cubic Ge₃N₄ (germanium nitride) [I4̄3d], point defect C_N, x_C = 6.25% by PBEsol -> net spin moment of the cell 1 μB, largest spin moment on one atom 0.398 μB
trigonal Ga₂InP₃ [P3m1], neutral point defect V_P (next to 1 Ga and 3 In), supercell size: 24 atoms by LDA (remark: doubtful: the moment doesn't fit the electron count, so bands are partly filled on this k-mesh) -> net spin moment of the cell 0.712 μB, largest spin moment on one atom 0.151 μB
orthorhombic WMoHO₅ [Imm2], far configuration by PBE (remark: doubtful) -> net spin moment of the cell 0.311 μB, largest spin moment on one atom 0.055 μB, interaction energy of the pair (negative for attraction) 0.076 eV
trigonal ordered W₀.₅Mo₀.₅Se₁.₅Te₀.₅ [P3m1], neutral point defect V_Mo (next to 3 Se and 3 Te), supercell size: 36 atoms by r²SCAN+D3(BJ) (remark: doubtful) -> net spin moment of the cell 0.125 μB, largest spin moment on one atom 0.030 μB